Calculated properties

an index that was given by hand gives hafnium platinum indium arsenide (Hf2Pt2InAs) (space group I-42d) (gap: HSE06, wavelength: 365, period: 100, width: 30, height: 150) (remark: with an index that was given by hand) a transmittance of the wire-grid polarizer at 365 nm of 58 %, a 365 nm refractive index (RI) of the film of 4.02 and an imaginary refractive index k of the film at 365 nm of 2.49.